## Cl<sub>3</sub>KMn (Pnma, no. 62)
r2SCAN+rVV10 results
largest local moment: 4.37 μ_B
saturation magnetic polarisation J<sub>s</sub>: 0.00 T
energy of the lowest non-ferromagnetic order relative to the ferromagnetic state: -2 meV per magnetic atom
lab value: ordered moment = 3.78 μB (orthorhombic, for Mn, 1.4 K)

## NaLuMo2O8 (P2)
r2SCAN results
net spin moment: 0.00 μB per atom

## As<sub>2</sub>CrMn (P-3m1, no. 164)
PBE results
mean atomic volume: 16.0 Å³ per atom

## Mn<sub>2</sub>OsSi (F-43m, no. 216)
r2SCAN results
crystallographic density D<sub>x</sub>: 11.19 g/cm³
cohesive energy of the solid: 5.08 eV/atom
total density of states (TDOS) at E<sub>F</sub>: 0.35 per eV per atom